Pb₂HfNbO₆ (No. 99) was studied in vdW-DF-cx (remark: doubtful: it includes the strain energy of another functional's geometry), where its ΔH_f equals -2.5 eV per atom.
ReMoS4 (P-3m1) was studied in PBE+D3(BJ), where its mass density equals 6.651 g/cm³, its mean distance to the closest neighbouring atom equals 2.396 Å, its length of lattice vector a equals 3.150 Å, its lattice constant c equals 23.85 Å and its average distance from the Re site to its 6 nearest neighbors equals 2.396 Å.
1T-PtSe₂ (+1.5% shear strain between [1-100] and [0001]) was studied in rev-vdW-DF2, where its density of states within about 0.2 eV of the Fermi energy equals 0.204 states/eV per atom, its elastic strain energy equals 0.404 meV per atom and its shearing stress equals 0.395 GPa.
ZrWN₂ (No. 166) was studied in DFT (PBE), where its density of states within about 0.2 eV of the Fermi energy equals 0.454 states/eV per atom and its mean Fermi velocity ⟨v_F⟩ equals 6.317 10⁵ m/s.
CaInAs (P3m1) was studied in DFT (r2SCAN), where its effective mass of electrons equals 0.27 m0.
An ultrathin sheet of WSSe (-1% biaxial strain in its plane) was studied in HSE03, where its calculated electronic band gap equals 2.2 eV.
Within DFT (PBEsol), ordered CdS₀.₅Se₀.₅ (No. 166) (remark: doubtful: it includes the strain energy of another functional's geometry) is found to have a ΔH_f of -0.5 eV per atom.
Within DFT (PBE), Ga₅AlAs₆ (No. 146) (+3.6% biaxial strain in the (0001) plane, other dimensions held) is found to have a mean distance to the closest neighbouring atom of 2.533 Å, a shortest bond length from Al to its first coordination sphere of 2.523 Å and a longest Al–neighbour distance in the first coordination sphere of 2.550 Å.
HfZr₂N₃ (No. 71) (+2% biaxial strain in the (100) plane) was studied in PET-OMat-S (machine-learned potential), where its elastic strain energy equals 12.64 meV per atom and its average in-plane normal stress (+ tensile, − compressive) equals 8.397 GPa.
Within DFT (PBE), CaZnSeTe (No. 160) (at 3 GPa) is found to have a mean atomic volume of 24 Å³/atom.
Within PBE+D3(BJ), SnCdO₂ (No. 99) (remark: doubtful) is found to have a mean atomic volume of 17 Å³/atom.
ordered SrHf₀.₅Ti₀.₅O₃ (No. 87) was studied in SevenNet-0 (machine-learned potential), where its relative energy E_rel (reference: P4/mmm structure) equals -19.91 meV per atom.